Within r²SCAN+rVV10 shifted to the HSE06 gap, monoclinic Ba6As2PCl3 (No. 12) is found to have an index of refraction for a-polarized light (589 nm) of 2.69, a refractive index along the b axis at 589 nm of 2.69 and a refractive index at 589 nm normal to the ab plane of 2.71.

tetragonal CsRb2CrO4 (No. 121) was studied in r²SCAN+U shifted to the HSE06 gap, where its ordinary-ray index of refraction at a wavelength of 589 nm equals 1.77 and its real part of the refractive index for E ∥ c at 589 nm equals 1.76.

K2GeCl4F2 (C2/m) was studied in r²SCAN shifted to the HSE06 gap, where its n(589 nm) nearly ⊥ bc equals 1.58, its refractive index at 589 nm at 8° to the c axis equals 1.67 and its refractive index along the b axis at 589 nm equals 1.67.

Within r²SCAN+U shifted to the HSE06 gap, Ca6Co3FeO12 (C2) is found to have a refractive index along the b axis at 589 nm of 2.11, a refractive index at 589 nm at 34° to the c axis of 2.11 and a RI at 589 nm (vibration direction 37° from a) of 2.37.

Within r²SCAN shifted to the HSE06 gap, orthorhombic Na3Ca2BiO6 (No. 70) is found to have an index of refraction for a-polarized light (589 nm) of 1.92, a refractive index along the b axis at 589 nm of 1.95 and a real part of the refractive index for E ∥ c at 589 nm of 1.96.

Within r²SCAN+U shifted to the HSE06 gap, triclinic Li3Mn3Ti2O10 (No. 2) is found to have a RI at 589 nm (vibration direction 38° from a) of 2.10, a refractive index at 589 nm at 22° to the c axis of 2.18 and a refractive index for 589 nm light polarised at an angle of 19° to the b-axis of 2.34.

orthorhombic K3MoO(SH)S3 (No. 31) was studied in r²SCAN+rVV10 shifted to the HSE06 gap, where its index of refraction for a-polarized light (589 nm) equals 2.30, its refractive index along the b axis at 589 nm equals 2.28 and its real part of the refractive index for E ∥ c at 589 nm equals 2.07.

Within r²SCAN+rVV10 shifted to the HSE06 gap, RbSe3S (P-1) is found to have a n(589 nm) nearly ⊥ bc of 2.24, a refractive index for 589 nm light polarised at an angle of 16° to the b-axis of 2.52 and a refractive index at 589 nm at 8° to the c axis of 3.19.

LaAu(CO3)2 (C2/c) was studied in r²SCAN shifted to the HSE06 gap, where its refractive index along the b axis at 589 nm equals 1.78, its RI at 589 nm (vibration direction 12° from a) equals 1.81 and its refractive index at 589 nm at 47° to the c axis equals 1.88.

Within r²SCAN shifted to the HSE06 gap+SOC, rhombohedral AcIClF (No. 160) is found to have an ordinary-ray index of refraction at a wavelength of 589 nm of 1.94 and a real part of the refractive index for E ∥ c at 589 nm of 1.95.

Within r²SCAN shifted to the HSE06 gap, monoclinic Rb3Pu(AsO4)2 (No. 12) is found to have a n(589 nm) nearly ⊥ ab of 1.68, a principal refractive index at 589 nm approximately along b* of 1.68 and a RI at 589 nm (vibration direction 4° from a) of 1.70.

Within r²SCAN+rVV10 shifted to the HSE06 gap, hexagonal SbCl5 (No. 194) is found to have an ordinary-ray index of refraction at a wavelength of 589 nm of 1.83 and a real part of the refractive index for E ∥ c at 589 nm of 1.90.

monoclinic FeP3O11 (No. 15) was studied in r²SCAN+U shifted to the HSE06 gap, where its refractive index at 589 nm at 32° to the c axis equals 1.60, its refractive index along the b axis at 589 nm equals 1.64 and its RI at 589 nm (vibration direction 51° from a) equals 1.72.

monoclinic (NH4)2MgF4 (No. 14) was studied in r²SCAN+rVV10 shifted to the HSE06 gap, where its n(589 nm) nearly ⊥ ab equals 1.43, its refractive index along the b axis at 589 nm equals 1.44 and its RI at 589 nm (vibration direction 3° from a) equals 1.44.

orthorhombic K2BiWO4(PO4) (No. 73) was studied in r²SCAN shifted to the HSE06 gap, where its index of refraction for a-polarized light (589 nm) equals 1.80, its refractive index along the b axis at 589 nm equals 1.84 and its real part of the refractive index for E ∥ c at 589 nm equals 1.81.

Within r²SCAN shifted to the HSE06 gap, trigonal Ba3SrP2N6 (No. 164) is found to have an ordinary-ray index of refraction at a wavelength of 589 nm of 2.24 and a real part of the refractive index for E ∥ c at 589 nm of 2.04.